1. cesium rubidium potassium antimonide (CsRbKSb) (F4̄3m): DFT-PBEsol Poisson's ratio (Voigt–Reuss–Hill average) 0.249, polycrystalline P-wave velocity 2.510 km/s, transverse acoustic velocity v_T in polycrystalline form 1.451 km/s, Θ_D (elastic) 139.2 K